Calculated properties

DFT-r2SCAN run on Y2Pt3ZnGa4 (space group P-4m2) finished: hyperbolic spectral bandwidth Δ(ħω) = 0.00 eV, absorptive part ε_2 of the interband dielectric function averaged from 800 to 2500 nm = 37
DFT-r2SCAN run on Cu5Au2Zn4 (space group C2/m) finished: hyperbolic spectral bandwidth Δ(ħω) = 0.00 eV, absorptive part ε_2 of the interband dielectric function averaged from 800 to 2500 nm = 33
DFT-r2SCAN run on Co4PdPt4 (space group I4/mmm) finished: hyperbolic spectral bandwidth Δ(ħω) = 0.00 eV, absorptive part ε_2 of the interband dielectric function averaged from 800 to 2500 nm = 70
DFT-r2SCAN run on Nb3V8In (space group P3m1) finished: hyperbolic spectral bandwidth Δ(ħω) = 0.00 eV, absorptive part ε_2 of the interband dielectric function averaged from 800 to 2500 nm = 59
DFT-r2SCAN run on La2RhCu (space group Amm2) finished: hyperbolic spectral bandwidth Δ(ħω) = 0.00 eV, absorptive part ε_2 of the interband dielectric function averaged from 800 to 2500 nm = 31
DFT-r2SCAN run on Hf3Ru2Pt (space group P4/mmm) finished: hyperbolic spectral bandwidth Δ(ħω) = 0.00 eV, absorptive part ε_2 of the interband dielectric function averaged from 800 to 2500 nm = 29
DFT-r2SCAN run on Zr2TiN2 (space group C2/m) finished: hyperbolic spectral bandwidth Δ(ħω) = 0.00 eV, absorptive part ε_2 of the interband dielectric function averaged from 800 to 2500 nm = 34
DFT-r2SCAN run on Mg14ZnGa (space group Amm2) finished: hyperbolic spectral bandwidth Δ(ħω) = 0.00 eV, absorptive part ε_2 of the interband dielectric function averaged from 800 to 2500 nm = 88
r2SCAN+rVV10 run on In5Bi2 (space group C2/m) finished: hyperbolic spectral bandwidth Δ(ħω) = 0.00 eV, absorptive part ε_2 of the interband dielectric function averaged from 800 to 2500 nm = 65
DFT-r2SCAN run on LaMgPd2 (space group Pmmn) finished: hyperbolic spectral bandwidth Δ(ħω) = 0.22 eV, absorptive part ε_2 of the interband dielectric function averaged from 800 to 2500 nm = 34
DFT-r2SCAN run on Y6MgZn (space group I4/mmm) finished: hyperbolic spectral bandwidth Δ(ħω) = 0.00 eV, absorptive part ε_2 of the interband dielectric function averaged from 800 to 2500 nm = 30
DFT-r2SCAN run on LaMg11Rh (space group C2/m) finished: hyperbolic spectral bandwidth Δ(ħω) = 0.00 eV, absorptive part ε_2 of the interband dielectric function averaged from 800 to 2500 nm = 49
DFT-r2SCAN run on Nb12IrAu3 (space group Pmmm) finished: hyperbolic spectral bandwidth Δ(ħω) = 0.00 eV, absorptive part ε_2 of the interband dielectric function averaged from 800 to 2500 nm = 70
DFT-r2SCAN run on BaSrPd4Ge2 (space group P-6m2) finished: hyperbolic spectral bandwidth Δ(ħω) = 0.78 eV, absorptive part ε_2 of the interband dielectric function averaged from 800 to 2500 nm = 6.2
DFT-r2SCAN run on Nb2W3Mo3 (space group Immm) finished: hyperbolic spectral bandwidth Δ(ħω) = 0.00 eV, absorptive part ε_2 of the interband dielectric function averaged from 800 to 2500 nm = 28
DFT-r2SCAN run on Mg2NiIr3Ge4 (space group P-4m2) finished: hyperbolic spectral bandwidth Δ(ħω) = 0.00 eV, absorptive part ε_2 of the interband dielectric function averaged from 800 to 2500 nm = 45
DFT-r2SCAN run on Ca4Cu (space group C2/m) finished: hyperbolic spectral bandwidth Δ(ħω) = 0.00 eV, absorptive part ε_2 of the interband dielectric function averaged from 800 to 2500 nm = 30
DFT-r2SCAN run on Ti8PdAg3 (space group P4/mmm) finished: hyperbolic spectral bandwidth Δ(ħω) = 0.00 eV, absorptive part ε_2 of the interband dielectric function averaged from 800 to 2500 nm = 33
DFT-r2SCAN run on Sc6IrPd5 (space group Cmmm) finished: hyperbolic spectral bandwidth Δ(ħω) = 0.00 eV, absorptive part ε_2 of the interband dielectric function averaged from 800 to 2500 nm = 19
DFT-r2SCAN run on Ni2PtSn6 (space group P-31m) finished: hyperbolic spectral bandwidth Δ(ħω) = 0.00 eV, absorptive part ε_2 of the interband dielectric function averaged from 800 to 2500 nm = 54
DFT-r2SCAN run on Sr2Ni4InAs3 (space group P-4m2) finished: hyperbolic spectral bandwidth Δ(ħω) = 0.00 eV, absorptive part ε_2 of the interband dielectric function averaged from 800 to 2500 nm = 25
DFT-r2SCAN run on Sc5Mg2Ni2Au (space group P4/mbm) finished: hyperbolic spectral bandwidth Δ(ħω) = 0.00 eV, absorptive part ε_2 of the interband dielectric function averaged from 800 to 2500 nm = 41
DFT-r2SCAN run on NiAl3 (space group P42/n) finished: hyperbolic spectral bandwidth Δ(ħω) = 0.00 eV, absorptive part ε_2 of the interband dielectric function averaged from 800 to 2500 nm = 74
DFT-r2SCAN run on SrPt3Ge2 (space group P6/mmm) finished: hyperbolic spectral bandwidth Δ(ħω) = 0.00 eV, absorptive part ε_2 of the interband dielectric function averaged from 800 to 2500 nm = 31